{"formula": "Sn9Si", "sg": "No. 82", "xc": "PBEsol", "ΔHf [eV atom⁻¹]": 0.0}
{"formula": "Rh2MnAl", "sg": "No. 123", "xc": "HSE06", "ΔHf [eV atom⁻¹]": -1.0}
{"formula": "CsK2Tl3I6", "sg": "Cm", "xc": "MACE-MPA-0 (machine-learned potential)", "ΔHf [eV atom⁻¹]": -1.2}
{"formula": "Cu6SiO8", "sg": "No. 216", "xc": "SCAN", "remark": "doubtful: it includes the strain energy of another functional's geometry", "ΔHf [eV atom⁻¹]": -0.8}
{"formula": "Rb2Mg2PBi", "sg": "No. 99", "xc": "LDA", "ΔHf [eV atom⁻¹]": -0.6}
{"formula": "Mg2Y3Al", "sg": "No. 164", "xc": "HSE06", "ΔHf [eV atom⁻¹]": -0.3}
{"formula": "Hf2Ta2CN2", "sg": "Imm2", "xc": "PET-OMat-S (machine-learned potential)", "ΔHf [eV atom⁻¹]": -1.1}
{"formula": "LuAsO4", "sg": "I41/a", "xc": "optB86b-vdW", "ΔHf [eV atom⁻¹]": -2.5}
{"formula": "CoNiCuSn2", "sg": "No. 156", "xc": "LAK", "ΔHf [eV atom⁻¹]": 0.2}
{"formula": "Sr2CdAs2", "sg": "No. 36", "xc": "PET-MAD-S 1.6 (machine-learned potential)", "ΔHf [eV atom⁻¹]": -1.2}
{"formula": "VTaCSe2", "sg": "P3m1", "xc": "HSE06+D3(BJ)", "ΔHf [eV atom⁻¹]": -0.8}
{"formula": "Nb4W", "sg": "R-3m", "xc": "HSE06", "ΔHf [eV atom⁻¹]": 0.0}
{"formula": "WNbS2Se2", "sg": "R3m", "xc": "SCAN+rVV10", "ΔHf [eV atom⁻¹]": -0.9}
{"formula": "MgCdO2", "sg": "No. 59", "xc": "PBEsol+D3(BJ)", "remark": "doubtful: it includes the strain energy of another functional's geometry", "ΔHf [eV atom⁻¹]": -2.0}
{"formula": "PtNiSi", "sg": "No. 216", "xc": "MS-PBEl", "ΔHf [eV atom⁻¹]": -0.6}
{"formula": "VPb2Br6", "sg": "C2/m", "xc": "r²SCAN+rVV10", "ΔHf [eV atom⁻¹]": -1.3}